PtGeSe (P21/c, no. 14) was studied in r2SCAN, where its states at the Fermi level equals 0.005 per eV per atom. Within r2SCAN, Y10Ge3Si3 (P-62m, no. 189) is found to have a mean Bader charge (Y) of 1.45 e, a mean Bader charge (Ge) of -2.25 e and a mean Bader charge (Si) of -2.31 e. Within r2SCAN, TiPd4Pt3 (Immm, no. 71) is found to have an electrons per atom (filled shells, Ti 3d) of 2.7, a band centre from the Fermi level (filled shells, Ti 3d) of -2.99 eV, an electrons per atom (filled shells, Pd 4d) of 9.3, a band centre from the Fermi level (filled shells, Pd 4d) of -2.78 eV, an electrons per atom (filled shells, Pt 5d) of 8.9 and a band centre from the Fermi level (filled shells, Pt 5d) of -3.52 eV. Sc4IrCu2Al (R-3m, no. 166) was studied in r2SCAN, where its interband ε2 (0.5 eV) equals 75, its interband ε2 (0.75 eV) equals 44, its interband ε2 (1 eV) equals 27, its interband ε2 (1.25 eV) equals 18, its interband ε2 (1.5 eV) equals 14 and its interband ε2 (2 eV) equals 16. Within r2SCAN, Ba2RhPt3In4 (P-4m2, no. 115) is found to have a nearest neighbours (Pt–In) of 2.69 Å, a nearest neighbours (Rh–In) of 2.69 Å and a nearest neighbours (Ba–Rh) of 3.50 Å. HfZrNiP (P21/m, no. 11) was studied in r2SCAN, where its absorption of a small sphere in water (400 to 700 nm) equals 14 μm²/μm³ and its absorption of a small sphere in water (700 to 1350 nm) equals 6.8 μm²/μm³. Within r2SCAN, V2IrC (R-3m) is found to have a states at Fermi level with spin-orbit coupling of 0.73 per eV per atom and a cohesive energy with spin-orbit coupling of 6.42 eV/atom. Within r2SCAN, RhSn3 (Cmce, no. 64) is found to have an energy of formation of -0.27 eV/atom. Ba2GdRuO6 (Fm-3m) was studied in r2SCAN, where its field gradient Vzz (Ba) equals 0.177 ×10²¹ V/m², its field gradient's asymmetry (Ba) equals 0.00, its quadrupole coupling size (Ba) equals 1.01 MHz, its highest NQR line (Ba) equals 0.506 MHz, its field gradient Vzz (Gd) equals -0.187 ×10²¹ V/m² and its field gradient's asymmetry (Gd) equals 0.00. Pd7Bi (Fm-3m, no. 225) was studied in r2SCAN, where its colour CIELAB (L*) equals 83, its colour CIELAB (a*) equals 3, its colour CIELAB (b*) equals 3 and its colour CIELAB (C*) equals 4. RbHCl2 (R-3m, no. 166) was studied in HSE06, where its calculated least direct gap equals 6.55 eV and its calculated band gap with spin-orbit coupling equals 6.54 eV. RbCeCoO4 (P21/m) was studied in r2SCAN+U, where its hole mass (along a) equals 4.9 m_e and its hole mass (along b) equals 23 m_e.